DFT results

- Fe4 S1 Se3, free-standing 2D crystal: WC (remark: doubtful: the cell and its end members may not have kept one structure) energy of mixing from FeS and FeSe as such sheets -4.003 meV/atom
- Fe2 S1 Se1, free-standing 2D crystal: MACE-MPA-0 (machine-learned potential) (remark: doubtful: the cell and its end members may not have kept one structure) energy of mixing from FeS and FeSe as such sheets 11.64 meV/atom
- Fe4 S3 Se1, free-standing 2D crystal: WC (remark: doubtful: the cell and its end members may not have kept one structure) energy of mixing from FeS and FeSe as such sheets -3.965 meV/atom